When CuSiSr (No. 187) is calculated with r2SCAN, the ρ_calc is 4.39 g/cm³, the cohesive energy per atom is 3.83 eV atom⁻¹ and the N(E_F) is 0.50 per eV per atom.
We ran r2SCAN on SbTl2 (No. 189) (spin-paired calculation) and found that its ρ_calc is 9.21 g/cm³, its cohesive energy per atom is 2.24 eV atom⁻¹ and its N(E_F) is 0.315 per eV per atom.